Calculations on orthorhombic UReB₄ in Pbam, No. 55 with DFT (r2SCAN) (remark: the magnetic order is undecided) yield a size of the spin polarisation at Fermi level of 26 %.
With DFT (r2SCAN), we obtain for hexagonal Li₂NiN in P6/mmm, No. 191 a size of the spin polarisation at Fermi level of 4 % and a lead of parallel spins over the best other order of 0.0 meV per magnetic atom.